Simulation summary

SnGaAg3O5 (I4mm) by r²SCAN+rVV10 -> net magnetic moment 0.00 μB/atom
VMnZn3N4 (Pmn21) by r2SCAN meta-GGA -> net magnetic moment 0.07 μB/atom
CrAlZn3N4 (R3m) by r2SCAN meta-GGA (remark: the magnetic order is undecided) -> net magnetic moment 0.33 μB/atom
Mo8O21 (C2) by r²SCAN+U -> net magnetic moment 0.00 μB/atom
PrK2Cl5 (Pnma) by r²SCAN+rVV10 (remark: 4f moments left out) -> net magnetic moment 0.00 μB/atom
ScCoTe (F-43m) by r2SCAN meta-GGA -> net magnetic moment 0.00 μB/atom
Pd5CoSi3 (Amm2) by r2SCAN meta-GGA -> net magnetic moment 0.12 μB/atom
MgAg2O2 (P-1) by r2SCAN meta-GGA -> net magnetic moment 0.00 μB/atom
SrSc2O2 (Pmmn) by r2SCAN meta-GGA -> net magnetic moment 0.00 μB/atom
Fe2BiSbO8 (Imm2) by r²SCAN+U -> net magnetic moment 0.00 μB/atom
Fe2Mn2O7 (Fd-3m) by r2SCAN meta-GGA -> net magnetic moment 0.36 μB/atom
Al13ScNi6Be2SrNaO36 (Pm) by r2SCAN meta-GGA (remark: the magnetic order is undecided) -> net magnetic moment 0.05 μB/atom
InWBa3P4 (P212121) by r2SCAN meta-GGA -> net magnetic moment 0.00 μB/atom
Mn3La5N8 (Pmmm) by r2SCAN meta-GGA -> net magnetic moment 0.00 μB/atom
phosphorus pentasulfide (P4S10) (R3) by r²SCAN+D4 -> net magnetic moment 0.00 μB/atom
AuPSe4 (P-1) by rev-vdW-DF2 -> net magnetic moment 0.00 μB/atom
Pd5CoVMg (P4/mmm) by r2SCAN meta-GGA (remark: the magnetic order is undecided) -> net magnetic moment 0.00 μB/atom
CSb7 (P2/m) by r²SCAN+rVV10 -> net magnetic moment 0.00 μB/atom
InSc3Se4 (C2/m) by r²SCAN+rVV10 -> net magnetic moment 0.00 μB/atom
CuLa4P4O (R-3m) by r²SCAN+rVV10 -> net magnetic moment 0.00 μB/atom
WZnSiN4 (R3) by r2SCAN meta-GGA -> net magnetic moment 0.00 μB/atom
Bi4GaZn3Y (P1) by r²SCAN+rVV10 -> net magnetic moment 0.00 μB/atom
ZrMgTe3 (C2/m) by r²SCAN+rVV10 -> net magnetic moment 0.00 μB/atom
MgB3N3Se (P-3) by r2SCAN meta-GGA -> net magnetic moment 0.00 μB/atom